{"compound": "orthorhombic Cl (chlorine)", "space_group": "Cmce, #64", "system": "under 3 GPa pressure", "method": "PET-OMAD-S+D3(BJ) (machine-learned potential)", "lowest zone-center optical phonon frequency (negative if imaginary) [cm^-1]": 36.09}
{"compound": "Fe9Al2Ge", "space_group": "P-3m1", "method": "MACE-MPA-0 (machine-learned potential)", "lowest zone-center optical phonon frequency (negative if imaginary) [cm^-1]": 110.2}